First-principles data

With DFT-PBE, we obtain for a (001)-oriented surface of orthorhombic TiNiSi (space group No. 62) (14.1 Å thin film) an E_surf of 2.61 J/m2. Calculations on a (0001)-oriented surface of La3Sc (space group No. 194) (11.3 Å thin film) with DFT (LDA) yield an E_surf of 0.97 J/m2. Calculations on a (11-20)-oriented surface of ScGaO3 (space group No. 161) (5.2 Å thin film) with DFT-PBE yield an E_surf of 1.16 J/m2. Calculations on a (11-20)-oriented surface of Ga3PAsSb (space group No. 156) (4.1 Å thin film) with PET-OMat-S (machine-learned potential) yield an E_surf of 0.39 J/m2. Calculations on a (10-10)-oriented surface of Cd3In (space group No. 166) (4.8 Å thin film) with DFT-PBE yield an E_surf of 0.39 J/m2. With DFT-PBE, we obtain for a (100)-oriented surface of stishovite (silicon(IV) oxide) (6.3 Å thin film) an E_surf of 0.98 J/m2. Experiment gives SiO2 (amorphous) a mean surface energy of 0.27 J/m² (surface enthalpy). With DFT (LDA), we obtain for a (11-20)-oriented surface of ordered Ga0.6Al0.4P0.6As0.4 (space group No. 160) (3.9 Å thin film) an E_surf of 0.77 J/m2. Calculations on the (001) surface of TiGeSi (space group C2/c) (10.8 Å film) with DFT-PBEsol yield an E_surf of 1.92 J/m2.